Q: What does LAK on r2SCAN geometries give for an O atom (bonded to 1 In and 2 Ga; 2.70 Å from the defect) at an O vacancy holding one H (charge -1; as H on metal; the missing O was bonded to 1 In, 1 Ga and 1 Zn; nearest metals Zn at 1.6 Å, Ga at 2.1 Å, In at 2.7 Å, In at 3.6 Å and In at 3.7 Å) in low-density a-InGaZnO4 model with ρ = 5.24 g·cm⁻³ (remark: such values missed their lab check; a learned potential made the glass; metals trap two of the electrons, and in HSE06 such forms are almost never as stable as charge +1; includes a lasting rearrangement of the glass)?
A: The quadrupole coupling C_Q of ¹⁷O is 5.45 MHz.